{"formula": "Al2Zn4Ca", "sg": "I4/mmm, No. 139", "case": "substitutional Tl impurity at the Al site, 1 out of 8", "xc": "LDA", "near-Fermi-level density of states (DOS, window half-width ≈ 0.4 eV) [states/eV per atom]": 0.378}
{"formula": "ordered Sc0.2In0.4Ga0.4N", "sg": "Cm, No. 8", "xc": "PBEsol", "K_0 [GPa]": 155}
{"formula": "Al3Zn4AgBa2", "sg": "P-4m2, No. 115", "case": "neutral native Ag interstitial, periodic cell with 40 atoms", "xc": "r2SCAN", "maximum change in position of a host atom [Å]": 0.470}
{"formula": "Cd2BaLi2Ge2", "sg": "R-3m, No. 166", "case": "(10-11) surface, thickness t = 11.7 Å", "xc": "PBEsol", "E_vac − E_F [eV]": 3.63}